First-principles data

| Crystal | Space group | Case | Method | Remark | Result |
|---|---|---|---|---|---|
| monoclinic HfO2 | P21/c | interstitial Ta, charge -2, spin 1/2, about C1 symmetry, nucleus: O with 4 Hf at 2.16 to 2.25 Å, 3.06 Å from the atom with the most spin | r²SCAN on HSE06 geometries | this charge is never the stable one; in a test radical the isotropic part was over 25% off the all-electron value | isotropic ¹⁷O hyperfine coupling a -55.6 MHz; axial ¹⁷O hyperfine coupling b (A∥ = a + 2b) -8.51 MHz |
| low quartz (silicon dioxide) | - | As_Si-F_i, charge -1, spin 1/2, about C1 symmetry, nucleus: O with 2 Si at 1.61 to 1.63 Å, 4.24 Å from the atom with the most spin | HSE06 | this charge is never the stable one | isotropic ¹⁷O hyperfine coupling a -4.20 MHz; axial ¹⁷O hyperfine coupling b (A∥ = a + 2b) -2.03 MHz; quadrupole coupling eQVzz/h of ¹⁷O -4.72 MHz; field-gradient asymmetry η 0.41; net spin on the atom (in its Voronoi cell) 0.011 electrons; net s spin on the atom (in its PAW sphere) 0.001 electrons |
| α-Al2O3 | R-3c | Ge on Al's site next to interstitial H, charge +1, spin 1/2, about C1 symmetry, nucleus: O with 1 H at 0.99 Å and 3 Al at 1.90 to 2.08 Å, 2.45 Å from the atom with the most spin | HSE06 | this charge is never the stable one | isotropic ¹⁷O hyperfine coupling a -85.3 MHz; axial ¹⁷O hyperfine coupling b (A∥ = a + 2b) -3.14 MHz; quadrupole coupling eQVzz/h of ¹⁷O -4.84 MHz; field-gradient asymmetry η 0.59; net spin on the atom (in its Voronoi cell) 0.044 electrons; net s spin on the atom (in its PAW sphere) 0.009 electrons |